Simulation summary

formula, symmetry, system, theory, remark, result
WRu4Al3, I4/mmm, "Al_W⁰, 32-site supercell", HSE06 hybrid DFT, -, density of electronic states g(E) within roughly 0.4 eV on either side of the Fermi level 0.333 states/eV per atom
Sn2Si3, Cm, "H_i⁰, 30-site supercell", r2SCAN+SOC, -, density of electronic states g(E) within roughly 0.4 eV on either side of the Fermi level 0.130 states/eV per atom
Rh3CuAl2, P4/mmm, "V_Rh⁰ (14-fold site), 24-site supercell", r2SCAN+rVV10, -, density of electronic states g(E) within roughly 0.4 eV on either side of the Fermi level 0.468 states/eV per atom
Sc3Fe8Ga, Cm, "Pt_Fe (site 1 of 4), 1/24 substitution", DFT (PBEsol), doubtful: it relaxed to a cell whose proportions differ from the given one's by over 8%, density of electronic states g(E) within roughly 0.4 eV on either side of the Fermi level 0.828 states/eV per atom; DOS spin polarization near EF -8.57 %; total spin magnetic moment of the cell 33.43 μB; maximum local spin moment 1.746 μB
HfNb2Al2, P4/mbm, "Ge substituting for Al, 1 in 12", r2SCAN meta-GGA, -, density of electronic states g(E) within roughly 0.4 eV on either side of the Fermi level 0.580 states/eV per atom
Ba2Ag3ZnAl4, P-4m2, "Zn_Al⁰ (site 2 of 3), 40-site supercell", r2SCAN+SOC, -, density of electronic states g(E) within roughly 0.4 eV on either side of the Fermi level 0.582 states/eV per atom
Ni3CuAl2, P4/mmm, "V_Ni⁰ (next to 4 Al, 4 Cu and 6 Ni), 24-site supercell", DFT-LDA, "doubtful: the average over energy may be far from the value at the Fermi level itself, and can even change the other way", density of electronic states g(E) within roughly 0.4 eV on either side of the Fermi level 0.460 states/eV per atom
CaZn2, P63/mmc, "neutral Zn vacancy (6-fold site), 36-atom cell", r2SCAN meta-GGA, -, density of electronic states g(E) within roughly 0.4 eV on either side of the Fermi level 0.449 states/eV per atom
Sr3Pt, P312, "Au_Pt, 1/6 substitution", HSE06 hybrid DFT, -, density of electronic states g(E) within roughly 0.4 eV on either side of the Fermi level 0.563 states/eV per atom
WMo3C2, P2, "Mo_i⁰, 24-site supercell", DFT-LDA, -, density of electronic states g(E) within roughly 0.4 eV on either side of the Fermi level 0.532 states/eV per atom
Zn7Al, P-6m2, "Hg_Zn (site 3 of 3), 1/21 substitution", r2SCAN+SOC, -, density of electronic states g(E) within roughly 0.4 eV on either side of the Fermi level 0.200 states/eV per atom
Sc2Co3Al, R-3m, -, r2SCAN meta-GGA, "doubtful: a missing or small moment may come from starting with too little spin, or none", density of electronic states g(E) within roughly 0.4 eV on either side of the Fermi level 1.177 states/eV per atom
body-centered cubic Au, -, "Nb_Au, 1/32 substitution", DFT (PBEsol), -, density of electronic states g(E) within roughly 0.4 eV on either side of the Fermi level 0.333 states/eV per atom
Mn2Al3Si2, Cm, "V_Al⁰ (site 3 of 3), 35-site supercell", DFT (PBEsol), -, density of electronic states g(E) within roughly 0.4 eV on either side of the Fermi level 0.614 states/eV per atom; DOS spin polarization near EF -21.61 %; total spin magnetic moment of the cell 3.371 μB; maximum local spin moment 1.063 μB
Zr2TaAu2, I4/mmm, -, DFT (PBEsol), -, density of electronic states g(E) within roughly 0.4 eV on either side of the Fermi level 0.901 states/eV per atom
Ba8Pd3Cu, R-3m, "V_Pd⁰, 24-site supercell", r2SCAN meta-GGA, -, density of electronic states g(E) within roughly 0.4 eV on either side of the Fermi level 0.855 states/eV per atom
Cr3Ir, Pm-3n, "Al substituting for Ir, 1 in 8", r2SCAN meta-GGA, -, density of electronic states g(E) within roughly 0.4 eV on either side of the Fermi level 1.185 states/eV per atom
ZrPd7As2, I4/mmm, "W_Zr, 1/5 substitution", OFR2, -, density of electronic states g(E) within roughly 0.4 eV on either side of the Fermi level 0.514 states/eV per atom
TaTiCo6, Pmm2, -, BEEF-vdW, -, density of electronic states g(E) within roughly 0.4 eV on either side of the Fermi level 1.087 states/eV per atom; DOS spin polarization near EF -48.22 %; maximum local spin moment 1.247 μB
Pd15AuIn4, P4/mmm, -, r2SCAN+rVV10, -, density of electronic states g(E) within roughly 0.4 eV on either side of the Fermi level 0.752 states/eV per atom
UPS, P4/nmm, "O_i⁰, 24-site supercell", r2SCAN meta-GGA, -, density of electronic states g(E) within roughly 0.4 eV on either side of the Fermi level 0.776 states/eV per atom; DOS spin polarization near EF 68.78 %; total spin magnetic moment of the cell 18.85 μB; maximum local spin moment 2.366 μB
Hf2S2TeSe, Imm2, -, MS1, -, density of electronic states g(E) within roughly 0.4 eV on either side of the Fermi level 0.085 states/eV per atom
MgLa2Al, P4/mmm, "neutral La-on-Al antisite, 32-atom cell", r2SCAN+SOC, -, density of electronic states g(E) within roughly 0.4 eV on either side of the Fermi level 0.826 states/eV per atom
ScNi4Cd, F-43m, "Co_Ni, 1/16 substitution", SOGGA, -, density of electronic states g(E) within roughly 0.4 eV on either side of the Fermi level 0.889 states/eV per atom; DOS spin polarization near EF -7.23 %; total spin magnetic moment of the cell 0.871 μB; maximum local spin moment 0.673 μB
FeCoHfSi2, I-4m2, "neutral Co-on-Fe antisite, 25-atom cell", r2SCAN+rVV10, -, density of electronic states g(E) within roughly 0.4 eV on either side of the Fermi level 0.438 states/eV per atom
Nb5Te4, I4/m, "La_Nb (12-fold site), 1/15 substitution", r2SCAN+SOC, -, density of electronic states g(E) within roughly 0.4 eV on either side of the Fermi level 0.634 states/eV per atom
WAl5, P-1, "V_W⁰, 36-site supercell", r2SCAN+SOC, -, density of electronic states g(E) within roughly 0.4 eV on either side of the Fermi level 0.280 states/eV per atom
Ca2Au2PSb, P3m1, "neutral Ca vacancy (site 1 of 2), 24-atom cell", SCAN+rVV10, doubtful, density of electronic states g(E) within roughly 0.4 eV on either side of the Fermi level 0.262 states/eV per atom
Fe11Si, C2/m, "Co_Fe (site 1 of 5), 1/33 substitution", r2SCAN meta-GGA, -, density of electronic states g(E) within roughly 0.4 eV on either side of the Fermi level 0.573 states/eV per atom; DOS spin polarization near EF -38.96 %; total spin magnetic moment of the cell 83.39 μB; maximum local spin moment 2.797 μB
FeCo2NiSe6, R3, -, HSE06 hybrid DFT, -, density of electronic states g(E) within roughly 0.4 eV on either side of the Fermi level 0.301 states/eV per atom
Pt2B, P63/mmc, "In_Pt, 1/16 substitution", DFT (PBEsol), -, density of electronic states g(E) within roughly 0.4 eV on either side of the Fermi level 0.417 states/eV per atom
Ca4MgIn3, R-3m, "Sn_In (14-fold site), 1/12 substitution", r2SCAN+D3(BJ), -, density of electronic states g(E) within roughly 0.4 eV on either side of the Fermi level 0.423 states/eV per atom